Computed values

Q: What does r2SCAN give for CaAgAuSn (space group No. 216)?
A: The mean Bader charge (Ca) is 1.38 e, the mean Bader charge (Ag) is -0.39 e, the mean Bader charge (Au) is -1.02 e and the mean Bader charge (Sn) is 0.02 e.

Task: estimate the r2SCAN result for MgTi$_{2}$Pt$_{4}$Zn (space group No. 166).
Answer: mean Bader charge (Mg) 1.62 e, mean Bader charge (Ti) 1.64 e, mean Bader charge (Pt) -1.36 e and mean Bader charge (Zn) 0.54 e